Simulation summary

DFT (PBEsol) predicts that the ordered Mg0.2Zn0.8Se0.2Te0.8(100) surface in Imm2 (6.5 Å slab) has an ionization energy of 5.26 eV.

HSE06 hybrid DFT predicts that the wurtzite MgO(11-20) surface in P63mc (8.3 Å slab) has an ionization energy of 6.66 eV. In experiments on MgO (Fm-3m), the ionisation energy is 6.7 eV (MIES).